Computed values

rhombohedral Sc₄Ir₂Rh (0001) surface in R3̄m, #166, 14.6 Å thick | HSE06 | work function: 2.88 eV
orthorhombic Hf₃CSb (100) surface in Cmcm, #63, 5.2 Å thick | HSE06 | work function: 3.59 eV
tetragonal Pd₂Al (110) surface in I4/mmm, #139, 14.5 Å thick | r2SCAN | work function: 4.72 eV
Mg2AuSn in P4/mmm, (110) surface, 13.8 Å film | r2SCAN+rVV10 | work function: 3.98 eV
HfNi4P2 in P42/mnm, (001) surface, 5.3 Å film | r2SCAN | work function: 4.54 eV
full-Heusler TiNi₂Sn (110) surface, 8.5 Å thick | PBEsol | work function: 4.44 eV
rhombohedral Sc₅C (112̄0) surface in R3̄m, #166, 6.5 Å thick | r2SCAN+D3(BJ) | work function: 3.03 eV
orthorhombic Zr₃SiN (100) surface in Cmcm, #63, 5.1 Å thick | LDA | work function: 3.63 eV
trigonal La₃P₂S (112̄0) surface in P3̄m1, #164, 8.4 Å thick | r2SCAN+SOC | work function: 2.67 eV
tetragonal ThCuPO (101) surface in P4/nmm, #129, 10.5 Å thick | HSE06 | work function: 4.13 eV
hexagonal HfRhGe (101̄0) surface in P6̄2m, #189, 17.0 Å thick | r2SCAN | work function: 3.97 eV
Cu₈Sb, thin film exposing the (110) face, thickness: approx. 11 Å | MS1 | work function: 4.53 eV